First-principles data

1. substitutional Sb at the Ir site 0.6 Å below the Si-terminated IrSi(011) surface, antimony atom shifts off its nominal site on relaxing, crystal axes b < a < c: r2SCAN+rVV10 on rescaled rev-vdW-DF2 geometries (remark: the same calculation in rev-vdW-DF2 missed its lab check on pure metals; metastable, as the impurity lies lower away from the site) substitution energy (Sb taken from gaseous SbH3 minus 3/2 H2, Ir returned to solid Ir) -0.93 eV
2. unsupported (001) nanosheet comprising 6 cationic layers of m-ZrO₂ (P21/c), per face and per 27 Å² cell: 2 O exchanged, each for 2 F: one-shot HSE06 on r2SCAN+rVV10 orbitals and geometries (remark: not checked against measurements; the k-mesh can miss a band edge) ionisation energy (mean of both faces) 10.17 eV, electron affinity (mean of both faces) 4.67 eV, calculated band gap (counting any surface states) 5.50 eV
3. HfSi2 (Cmcm), 0.2 at.% excess Hf: r2SCAN + dilute-defect thermodynamics (remark: this method missed its lab check on diffusion in compounds; a lower path may exist) effective activation energy at 300 °C of diffusion by the Hf vacancy, formation plus migration (along a) 7.61 eV, effective activation energy at 300 °C of diffusion by the Si antisite-vacancy pair, formation plus migration (along a) 8.80 eV, effective activation energy at 300 °C of diffusion by the divacancy, formation plus migration (along a) 4.67 eV, effective activation energy at 300 °C of diffusion by the Hf interstitial, formation plus migration (along a) 6.37 eV
4. gaseous Si(OH)3⁺, singlet, cation of: trihydroxosilicon: ωB97X-D3(BJ) Si-O distance (center to ligand) 1.566 Å, O-Si-O angle 120 degrees
5. Yb-doped monoclinic HfO₂ (P21/c) with Yb on 12.5% of cation sites and charge-compensating vacancies on 3.12% of O sites, 0 GPa, Hf₂₈Yb₄O₆₂ quasirandom supercell, single configuration: r2SCAN+rVV10 (remark: not checked against measurements) shortest edge of the pseudocubic cell 5.147 Å, middle edge of the pseudocubic cell 5.184 Å, longest edge of the pseudocubic cell 5.304 Å
6. gaseous Mo(OAc)3⁺, triplet, cation of: tris(acetato)molybdenum: ωB97M-V//ωB97X-D3(BJ) (remark: the singlet is spin-contaminated, so the true gap is probably about twice this) electronic energy of the singlet relative to the triplet 0.37 eV
7. bare MgO(100), etch step CF3I(g) → CF3 (on 2 Mg and 1 O) + I (on 2 Mg) (CF3I breaking its C-I bond), 1.41 nm² cell: transition-state theory on rev-vdW-DF2//r2SCAN+rVV10 (remark: not checked against measurements; a lower path may exist) log10 of the rate of crossing the barrier in s⁻¹ (from the gas at 1 Torr, per free site, 25 °C) -27.8, log10 of the rate of crossing the barrier in s⁻¹ (from the gas at 1 Torr, per free site, 250 °C) -15.3, log10 of the rate of crossing the barrier in s⁻¹ (from the gas at 1 Torr, per free site, 600 °C) -8.4, log10 of the rate constant of crossing the barrier in s⁻¹ (from the adsorbed state, 25 °C) -21.1, log10 of the rate constant of crossing the barrier in s⁻¹ (from the adsorbed state, 250 °C) -6.6, log10 of the rate constant of crossing the barrier in s⁻¹ (from the adsorbed state, 600 °C) 1.1
8. iridium (Fm3̄m), P hopping between interstitial positions, P2 atmosphere at 1 bar, treated as a dilute solid solution with no compound precipitation: r2SCAN+rVV10 + harmonic transition-state theory on rescaled r2SCAN geometries and vibrations (remark: not checked against measurements; the small cell strains the interstitial, raising its energy; the small cell strains the saddle, raising its energy) log10 of the permeability in atoms/(m s) (100 °C) -45.0, log10 of the permeability in atoms/(m s) (400 °C) -17.1, log10 of the permeability in atoms/(m s) (800 °C) -4.2
9. α-cristobalite SiO₂(101) surface with 4.9 single silanol groups per nm², band of the symmetric C-H stretch of CH3 bonded to Si (2 modes per cell) at the reacting site after the step O-H* + SiMe2(NMe2)2 → O-SiMe2(NMe2)* + HNMe2, cell covering 1.6 square nanometres: GGA-PBEsol (remark: not checked against measurements; the product may have lower forms) infrared intensity (per cell, field normal to the surface) 3.2 km/mol
10. 3C-SiC (F-43m), Ti on Si's site, neutral: r²SCAN on-site force constant of Ti (in any direction) 24.9 eV/Å²
11. amorphous multicomponent oxide with In, Ga and Zn cations in a mole ratio of 1:3:6, O atom (neighbours Ga at 1.86 Å (which has 4 O), Zn at 1.96 Å (4 O), In at 2.15 Å (6 O); 2.49 Å from the defect) at an O vacancy (charge +2; the missing O was bonded to 1 Ga and 3 Zn; nearest metals Zn at 2.1 Å, Ga at 2.3 Å, Zn at 2.5 Å, Zn at 2.6 Å and Zn at 3.1 Å), 1 eV broadening applied, energy calibrant: measured ZnO peak: r2SCAN with a full core hole (remark: such values missed their lab check; a learned potential made the glass; includes a lasting rearrangement of the glass) onset of the O K-edge absorption (where the cross-section reaches 0.25 Mb) 531.80 eV, centroid of the O K-edge absorption (over 528 to 548 eV) 538.53 eV, peak energy of the O K-edge absorption (1st of 3 peaks) 533.3 eV, peak energy of the O K-edge absorption (2nd of 3 peaks) 535.7 eV, peak energy of the O K-edge absorption (3rd of 3 peaks) 545.8 eV
12. fluorinated (1̄11)-oriented slab of monoclinic HfO₂ with 18.3 × 10¹⁴ fluorine atoms per cm², reaction Hf* + 4 F* + HBr(g) → Hf vacancy + HfF3Br(g) + HF(g) at a top Hf atom (originally bonded to already come out onto the surface, 6.3 Å from its site, and has 6 F), reconstructed surface, 1.31 nm² cell: r2SCAN+rVV10 (remark: this method missed its lab check on which materials etch; the surface has many rebuilt forms, and lower ones may exist; the surface is metastable, as it has a lower form) overall reaction energy per atom removed 3.03 eV